Computed values

compound  case  functional  remark  net areal density of Ru atoms added per cycle at 100 °C [atoms/nm²]  net areal density of Ru atoms added per cycle at 200 °C [atoms/nm²]  net areal density of Ru atoms added per cycle at 300 °C [atoms/nm²]
thermal Ru ALD on a Ru(0001) substrate (precursor: Ru(C2H5)Cp(CO)2, first co-reactant: CH3CH2I, second co-reactant: H2)  doses: 10 Pa for 2 s then 100 Pa for 10 s then 100 Pa for 10 s, with 5 s purges  a mean-field microkinetic model on rev-vdW-DF2 (worse than guessing on published processes)  this model missed its lab check; the model has no sink for the precursor's carbon, so any that stays limits growth; no growth of Ru, with solid C favoured; that may be false, as this functional puts deposition too far uphill  0.00  0.00  0.00